With binary-encounter-Bethe (BEB) theory on G0W0 levels//ωB97X-D3(BJ), we obtain for gaseous InMe2I (name: iododimethylindium) (remark: not checked against measurements) a total electron impact ionisation cross-section at 70 eV of 16.6 Å², a total electron impact ionisation cross-section at 100 eV of 15.7 Å², a total electron impact ionisation cross-section at 200 eV of 12.1 Å², a total electron impact ionisation cross-section at 500 eV of 7.07 Å² and a total electron impact ionisation cross-section at 1000 eV of 4.29 Å².

Calculations on interstitial F in an amorphous HfO2/amorphous SiO2 stack between TiN(001) electrodes with 1.7 extra O per nm² (2.0 Å from the electrode's outer plane at interface 2 (with the amorphous SiO2), 8.6×10¹³ per cm²) with DFT-PBEsol (remark: one site in one model; only its sign was checked against measurements) yield a ΔΦB,n (> 0 when the effective work function increases) of 0.09 eV.

Calculations on O(As)–V(Al) in cubic aluminum arsenide (charge -2, C3v symmetry, local vibrational mode: the 4th highest of 4, 2-fold degenerate, in a phonon gap) with DFT (r2SCAN) (remark: its lab check passed, but had no case like this) yield a harmonic frequency ω of 241 cm⁻¹ and a harmonic wavenumber after ¹⁶O → ¹⁸O isotopic substitution of the defect's oxygen of 239 cm⁻¹.

With ωB97M-V/SMD//B3LYP-D4, we obtain for the first transition state in the aqueous cleavage of the Si-O bond of Si(CF3)(OH)2-OSiH3 (a cluster model of a low-k film or a silane's monolayer) by acid hydrolysis with H3O⁺ (3 further explicit waters, etchant at 1 mol/L, associative path; at this point: Si-O forms) a Wiberg index of the scissile Si–O bond to the leaving group of 0.73, a charge of the central Si in Knizia's intrinsic atomic orbital scheme of 1.77 e, a charge of the departing O atom in the intrinsic atomic orbital basis of -1.01 e and a Wiberg index of the developing Si···O bond of 0.20.

With harmonic transition-state theory on RPBE//rev-vdW-DF2, we obtain for the surface reaction CH3CH2I* → CH3CHI* + H* over Ir(111) at a Me-amd coverage of 2.5 per nm² (1.61 nm² cell, Me-amd: N,N'-dimethylacetamidinate) (remark: any barrier to entering the layer is left out) a log10(sr) at 300 °C, with sr the reactive sticking coefficient without blocking by the layer of -23.3.

Calculations on the gas-phase abstraction reaction of Cl atoms with Si(CH3)4 to give Si(CH2)(CH3)3 and HCl with transition-state theory with Eckart tunneling on ωB97M-V//ωB97X-D3(BJ) yield a log10 of the ratio of reaction rate to collision rate at 100 °C in the high-pressure limit of -0.4, a log10 of the ratio of reaction rate to collision rate at 200 °C in the high-pressure limit of -0.6, a log10 of the ratio of reaction rate to collision rate at 300 °C in the high-pressure limit of -0.8 and a log10 of the ratio of reaction rate to collision rate at 400 °C in the high-pressure limit of -0.9.

With LC-ωPBE-D3(BJ)/SMD//B3LYP-D4, we obtain for the aqueous oxidation of the Si-H bond of Si-H at a corner of a ten-atom cage cut from silicon and capped with H, as on a (111) face (a cluster model of silicon) by H2O2 with HF (+3 explicit H2O, [preassociated etchant] = 1 M, one-step oxidation) (remark: this method missed its lab check) a complexation free energy at 25 °C (reactant complex minus separated reactants) of 24.2 kJ/mol, a ΔG‡ vs separated reactants (Si–O and H–O formation, Si–H and O–O cleavage, transfer of 4 H, 25 °C) of 166.7 kJ/mol and a ΔG(separated reactants → product complex) at 25 °C of -386.6 kJ/mol.

With TASK on r2SCAN+rVV10 geometries, we obtain for a short-circuited capacitor of tetragonal P4mm KNbO3(001) with Ru-terminated RuAl(001) electrodes (16 cation layers, NbO2 below, KO above, CsCl-type RuAl lattice-matched to the film, abrupt interfaces, monodomain, polarization oriented away from the top interface) (remark: the same calculation in HSE06 missed its lab check; the electrode is strained by up to 5.8%; sensitive to the k-mesh; carriers spilled into the film in r2SCAN+rVV10, so barriers and fields reflect a pinned band edge, not the interface) an electron barrier Φe at the interface with negative bound polarization charge of 0.22 eV, an EC − EF at the interface that the polarisation points towards of -0.38 eV, a hole SBH at the interface on the tail side of the polarization vector of 2.22 eV and an EF − EV at the interface that the polarisation points towards of 2.82 eV.

With r2SCAN+rVV10, we obtain for SiO2(101)-supported Pd_5 (α-cristobalite phase, 2.4 –OSiMe3 and 2.4 –OH per nm² of surface) (lowest-energy isomer identified, without surface reaction) (remark: this method missed its lab check; may include a change of the surface itself; an atom lies within the surface; rests on an intact structure that is metastable against reacting with the surface) an energy released per atom when isolated adatoms aggregate into the cluster (positive if exothermic) of 0.66 eV and an adatom detachment energy (one atom, final state an isolated adatom) of 0.92 eV.

Calculations on gaseous W(CO)5(thf) (name: pentacarbonyl(tetrahydrofuran)tungsten) with binary-encounter-Bethe (BEB) theory on G0W0 levels//ωB97X-D3(BJ) (remark: not checked against measurements) yield a Maxwellian electron-impact ionization rate coefficient at Te = 2 eV of 1.8e-15 m³/s, a Maxwellian electron-impact ionization rate coefficient at Te = 3 eV of 9.7e-15 m³/s, a Maxwellian electron-impact ionization rate coefficient at Te = 5 eV of 4.9e-14 m³/s and a Maxwellian electron-impact ionization rate coefficient at Te = 10 eV of 2.3e-13 m³/s.

Calculations on AlH2(CH2CHCH2) surface species on a Ni2Al3(10-11) slab with aluminum termination with RPBE//rev-vdW-DF2 (remark: the same calculation in rev-vdW-DF2 missed its lab check) yield a chemisorption or physisorption energy (negative if bound) of -1.77 eV and a formation energy, ΔE_form, using solid Al, CH4 gas and H2 gas as references of 2.58 eV.

With LC-ωPBE-D3(BJ)/SMD//B3LYP-D4, we obtain for the acid hydrolysis of the Ge-H bond of GeH(SiH3)2-H (a cluster model of SiGe) with H3O⁺ in aqueous solution (reactants plus 3 explicit H2O, etchant conc. 1 M, direct non-adduct route) (remark: this method missed its lab check) a complexation free energy at 25 °C (reactant complex minus separated reactants) of 33.4 kJ/mol, a free energy barrier measured from the isolated reactants at 25 °C for forming Ge–O and breaking Ge–H with 2 H transfers of 154.3 kJ/mol and a ΔG(separated reactants → product complex) at 25 °C of 39.8 kJ/mol.